## ordered Ga0.75Al0.25N (space group Pm)
HSE06 results
computed band gap: 3.76 eV
measured: Ga0.75Al0.25N (alloy, amorphous): optical gap 4.1 eV (film, from transmission cutoff near 300 nm, UV-visible transmission)

## Zr4BN2 (space group Cmcm)
r²SCAN results
London penetration depth without defects in r2SCAN, with any correction for spin-orbit coupling: 80 nm
coherence length without defects in r2SCAN, with any correction for spin-orbit coupling: 2359 nm
product of λ and the phonons' mean square energy in r2SCAN, with any correction for spin-orbit coupling: 482 meV²
logarithmic mean energy of the phonons that couple in r2SCAN, with any correction for spin-orbit coupling: 27.7 meV
thermodynamic critical field at 0 K: 1 mT

## (10-10)-oriented hafnium nitride surface (space group P-6m2)
r²SCAN results
surface energy: 0.85 J/m²

## La3GdO (space group Pm-3m)
r²SCAN results
volume: 28.1 Å³ per atom

## CaIr2Ga2 (space group Fddd)
r²SCAN results
volume: 19.3 Å³ per atom

## CuCd2GaTe4 (space group I-42m)
r²SCAN results
electronic permittivity by r2SCAN: 9.49

## Ti2Zn3Al3 (space group Pmmm)
r²SCAN results
shear modulus: 86 GPa
Young's modulus: 208 GPa

## Zr3In2Al (space group P4/mmm)
r²SCAN results
density: 6.98 g/cm³
energy above competing phases: 18 meV/atom
cohesive energy: 4.70 eV/atom
states at Fermi level: 0.61 per eV per atom

## Au4In3Sn (space group Pmm2)
r²SCAN+rVV10, from the Fermi surface results
mean plasma frequency: 6.82 eV

## MgF2 (space group Pbcn), (021) surface
r²SCAN results
surface energy: 0.88 J/m²

## Ta4Co2C (space group Fd-3m)
Meep, on r²SCAN results
contrast of the mask's dense lines: 93.8 %
mask's difference in best focus between two pitches: 7.3 nm

## Cr2S3 (space group P-31c)
r²SCAN results
density: 3.85 g/cm³
energy above competing phases: -50 meV/atom
cohesive energy: 4.21 eV/atom
measured: density 3.87 g/cm³ (hexagonal); Cr2S3 (phase not stated): cohesive energy 4.05 eV per atom (heats of formation)

## Ba2Cd6Sn3 (space group P-62m)
r²SCAN results
phonon-limited resistivity at 300 K: 111.8 μΩ cm

## BaCu2Ga (space group P63/mmc), spin-orbit: if heavy
r²SCAN results
phonon-limited resistivity at 300 K along the best direction: 18.52 μΩ cm
ratio of the highest to the lowest resistivity by direction: 10.93
phonon-limited resistivity at 77 K by Ziman's formula in r2SCAN, with any correction for spin-orbit coupling: 5.84 μΩ cm
rise of the phonon-limited resistivity with temperature at 300 K in r2SCAN, with any correction for spin-orbit coupling: 0.342 % per K
Drude lifetime of the electrons at 300 K in r2SCAN, with any correction for spin-orbit coupling: 7.0 fs
plasma energy in r2SCAN, with any correction for spin-orbit coupling: 5.12 eV

## Y3Ge3Si2 (space group P-62m)
r²SCAN results
width of the hyperbolic range of photon energy: 0.00 eV
chroma C*: 2
lightness L*: 79.1
redness a*: 0.00
yellowness b*: -2
least plasma energy over polarisations: 3.53 eV

## Mg3Ag2Ga9 (space group Immm)
r²SCAN, with independent particles results
film's extinction coefficient k at 365 nm: 4.22
film's refractive index n at 365 nm: 1.39